Calculated properties

Crystal, Space group, Method, Result
Cd2TeS, "P-4m2, #115", SCAN+rVV10, enthalpy of mixing ΔH_mix from the F-43m end members CdTe and CdS 37.27 meV/atom
RuGaGe, "F-43m, #216", OFR2, formation energy per atom -0.06 eV/atom